DFT results

r²SCAN+rVV10 run on (La, N) co-substituted perovskite BaZrO3 (1 La on Ba sites and 1 N on O sites per 8 formula units), relaxed to zero stress, lowest-energy configuration sampled, SG C2 (remark: not checked against measurements) finished: N weight at the valence band maximum (VBM) = 0.46, O weight at the valence band maximum (VBM) = 0.40, Zr weight at the valence band maximum (VBM) = 0.12, Zr contribution to the conduction band minimum = 0.86, O contribution to the conduction band minimum = 0.06, Ba contribution to the conduction band minimum = 0.05